Calculated properties

According to DFT (r2SCAN), Cl occupying the oxygen site in amorphous 3:2:1 In-Ga-Zn oxide (O site with bonds of 1.89 Å to Ga, 1.94 Å to Zn, and 2.18 and 2.49 Å to In before substitution) (remark: a learned potential made the glass; not checked against measurements; one site in one model; includes a lasting rearrangement of the glass) has a Fermi level, counted upwards from the conduction band minimum, at which the ion takes two electrons and parts into a neutral O vacancy and a distant ion (charge +1) of 0.91 eV.

At the hybrid DFT (HSE06) level, F occupying the oxygen site in amorphous 2:3:1 In-Ga-Zn oxide (O site, d(O–Ga) = 1.86, 2.06 Å and d(O–In) = 2.20, 2.23 Å in the pristine structure) (remark: a learned potential made the glass; not checked against measurements; one site in one model) shows a Fermi level, counted upwards from the conduction band minimum, at which the ion takes two electrons and parts into a neutral O vacancy and a distant ion (charge +1) of 0.30 eV.

At the HISS level, fluorine substituting for oxygen in amorphous gallium zinc oxide with Ga:Zn = 5:1 (site: O, original bonds: O–Ga 1.84 Å, O–Ga 1.88 Å, O–Ga 1.90 Å) (remark: a learned potential made the glass; not checked against measurements; one site in one model) shows a Fermi level, counted upwards from the conduction band minimum, at which the ion takes two electrons and parts into a neutral O vacancy and a distant ion (charge +1) of -0.11 eV.

According to HISS, F on O's site in amorphous In-Ga-Zn oxide (In:Ga:Zn = 1:1:2) (mean over sites) (remark: a learned potential made the glass; not checked against measurements) has a Fermi level, counted upwards from the conduction band minimum, at which the ion takes two electrons and parts into a neutral O vacancy and a distant ion (charge +1) of 0.03 eV.

According to DFT (r2SCAN), F occupying the oxygen site in amorphous 5:1:3 In-Ga-Zn oxide (O site originally coordinated by Ga (1.85 Å) and two Zn (1.94 and 1.95 Å)) (remark: a learned potential made the glass; not checked against measurements; one site in one model; a lower form exists) has a Fermi level, counted upwards from the conduction band minimum, at which the ion takes two electrons and parts into a neutral O vacancy and a distant ion (charge +1) of 1.16 eV.

According to HSE06 (relaxed in HSE06), fluorine substituting for oxygen in amorphous indium zinc oxide with In:Zn = 2:1 (site: O, original bonds: O–In 2.09 Å, O–In 2.09 Å, O–In 2.12 Å) (remark: a learned potential made the glass; not checked against measurements; one site in one model) has a Fermi level, counted upwards from the conduction band minimum, at which the ion takes two electrons and parts into a neutral O vacancy and a distant ion (charge +1) of 0.91 eV.

According to HSE06 (relaxed in HSE06), F on O's site in amorphous In-Ga oxide (In:Ga = 1:2) (at an O site originally bonded to Ga at 1.88 Å, Ga at 1.91 Å, Ga at 1.95 Å) (remark: a learned potential made the glass; not checked against measurements; one site in one model) has a Fermi level, counted upwards from the conduction band minimum, at which the ion takes two electrons and parts into a neutral O vacancy and a distant ion (charge +1) of 0.68 eV.

At the hybrid DFT (HSE06) level, the fluorine-on-oxygen substitutional defect in InGaZnO<sub>4</sub> (amorphous, 3 K/ps cooling) (O site, defect-free cell: d(O–Ga) = 1.88 Å, d(O–Zn) = 2.02, 2.10 Å, d(O–In) = 2.29 Å) (remark: a learned potential made the glass; not checked against measurements; one site in one model) shows a Fermi level, counted upwards from the conduction band minimum, at which the ion takes two electrons and parts into a neutral O vacancy and a distant ion (charge +1) of 0.87 eV.

At the DFT (r2SCAN) level, fluorine substituting for oxygen in amorphous indium gallium oxide with In:Ga = 1:1 (O site originally coordinated by two Ga at 1.84 and 1.84 Å and one In at 2.18 Å) (remark: a learned potential made the glass; not checked against measurements; one site in one model; includes a lasting rearrangement of the glass) shows a Fermi level, counted upwards from the conduction band minimum, at which the ion takes two electrons and parts into a neutral O vacancy and a distant ion (charge +1) of 0.69 eV.

According to HSE06 (relaxed in HSE06), F occupying the oxygen site in amorphous 2:1:2 In-Ga-Zn oxide (first shell of the O site before the defect is introduced: Ga at 1.82 Å, In at 2.17, 2.27 and 2.31 Å) (remark: a learned potential made the glass; not checked against measurements; one site in one model) has a Fermi level, counted upwards from the conduction band minimum, at which the ion takes two electrons and parts into a neutral O vacancy and a distant ion (charge +1) of 0.86 eV.

According to hybrid DFT (HSE06), chlorine substituting for oxygen in amorphous gallium zinc oxide with Ga:Zn = 1:5 (O site, originally CN = 4 with r(O–Zn) = 1.82, 2.05, 2.12, 2.18 Å) (remark: a learned potential made the glass; not checked against measurements; one site in one model; includes a lasting rearrangement of the glass) has a Fermi level, counted upwards from the conduction band minimum, at which the ion takes two electrons and parts into a neutral O vacancy and a distant ion (charge +1) of 0.44 eV.

At the hybrid DFT (HSE06) level, chlorine substituting for oxygen in amorphous indium zinc oxide with In:Zn = 1:1 (O site with Zn–O bonds of 1.96 and 2.22 Å and In–O bonds of 2.09 and 2.14 Å before substitution) (remark: a learned potential made the glass; not checked against measurements; one site in one model) shows a Fermi level, counted upwards from the conduction band minimum, at which the ion takes two electrons and parts into a neutral O vacancy and a distant ion (charge +1) of 0.73 eV.

According to hybrid DFT (HSE06), F occupying the oxygen site in amorphous 1:3:2 In-Ga-Zn oxide (O site originally coordinated by two Ga at 1.84 and 1.85 Å and one Zn at 1.99 Å) (remark: a learned potential made the glass; not checked against measurements; one site in one model; it settled at another place or with other bonds) has a Fermi level, counted upwards from the conduction band minimum, at which the ion takes two electrons and parts into a neutral O vacancy and a distant ion (charge +1) of 0.31 eV.

At the HSE06 (relaxed in HSE06) level, F occupying the oxygen site in amorphous 4:1:1 In-Ga-Zn oxide (site: O, original bonds: O–In 2.08 Å, O–In 2.12 Å, O–In 2.13 Å) (remark: a learned potential made the glass; not checked against measurements; one site in one model; includes a lasting rearrangement of the glass) shows a Fermi level, counted upwards from the conduction band minimum, at which the ion takes two electrons and parts into a neutral O vacancy and a distant ion (charge +1) of 0.77 eV.

According to DD-PBE0, F occupying the oxygen site in amorphous 3:1:1 In-Ga-Zn oxide (site: O, original bonds: O–In 2.06 Å, O–In 2.06 Å, O–In 2.17 Å) (remark: a learned potential made the glass; not checked against measurements; one site in one model; it settled at another place or with other bonds; includes a lasting rearrangement of the glass) has a Fermi level, counted upwards from the conduction band minimum, at which the ion takes two electrons and parts into a neutral O vacancy and a distant ion (charge +1) of 0.23 eV.

At the hybrid DFT (HSE06) level, fluorine substituting for oxygen in amorphous indium zinc oxide with In:Zn = 1:3 (O site, d(O–Zn) = 1.93, 2.02, 2.03 Å and d(O–In) = 2.11 Å in the defect-free cell) (remark: a learned potential made the glass; not checked against measurements; one site in one model) shows a Fermi level, counted upwards from the conduction band minimum, at which the ion takes two electrons and parts into a neutral O vacancy and a distant ion (charge +1) of 0.73 eV.

According to HSE06 (relaxed in HSE06), fluorine substituting for oxygen in amorphous indium gallium oxide with In:Ga = 2:1 (O site, originally CN = 4 with r(O–In) = 2.12, 2.15, 2.24, 2.26 Å) (remark: a learned potential made the glass; not checked against measurements; one site in one model; it settled at another place or with other bonds; includes a lasting rearrangement of the glass) has a Fermi level, counted upwards from the conduction band minimum, at which the ion takes two electrons and parts into a neutral O vacancy and a distant ion (charge +1) of 1.14 eV.

According to HISS, fluorine substituting for oxygen in amorphous indium zinc oxide with In:Zn = 5:1 (O site originally coordinated by two Zn at 1.86 and 1.98 Å and one In at 2.04 Å) (remark: a learned potential made the glass; not checked against measurements; one site in one model) has a Fermi level, counted upwards from the conduction band minimum, at which the ion takes two electrons and parts into a neutral O vacancy and a distant ion (charge +1) of 0.02 eV.

At the HSE06 (relaxed in HSE06) level, fluorine substituting for oxygen in amorphous gallium zinc oxide with Ga:Zn = 1:1 (O site originally coordinated by two Ga at 1.85 and 1.89 Å and one Zn at 1.97 Å) (remark: a learned potential made the glass; not checked against measurements; one site in one model; a lower form exists) shows a Fermi level, counted upwards from the conduction band minimum, at which the ion takes two electrons and parts into a neutral O vacancy and a distant ion (charge +1) of 0.16 eV.

At the HISS level, F on O's site in amorphous In-Ga-Zn oxide (In:Ga:Zn = 1:1:4) (at an O site originally bonded to Zn at 1.97 Å, Zn at 1.97 Å, In at 2.08 Å, In at 2.48 Å) (remark: a learned potential made the glass; not checked against measurements; one site in one model) shows a Fermi level, counted upwards from the conduction band minimum, at which the ion takes two electrons and parts into a neutral O vacancy and a distant ion (charge +1) of 0.15 eV.

According to hybrid DFT (HSE06), F occupying the oxygen site in amorphous 1:4:1 In-Ga-Zn oxide (O site originally coordinated by two Ga at 1.82 and 1.83 Å and one Zn at 2.02 Å) (remark: a learned potential made the glass; not checked against measurements; one site in one model; it settled at another place or with other bonds; includes a lasting rearrangement of the glass) has a Fermi level, counted upwards from the conduction band minimum, at which the ion takes two electrons and parts into a neutral O vacancy and a distant ion (charge +1) of 0.24 eV.

According to HSE06 (relaxed in HSE06), F occupying the oxygen site in amorphous 10:1:1 In-Ga-Zn oxide (O site originally coordinated by Ga (1.84 Å) and two In (2.04 and 2.14 Å)) (remark: a learned potential made the glass; not checked against measurements; one site in one model) has a Fermi level, counted upwards from the conduction band minimum, at which the ion takes two electrons and parts into a neutral O vacancy and a distant ion (charge +1) of 0.42 eV.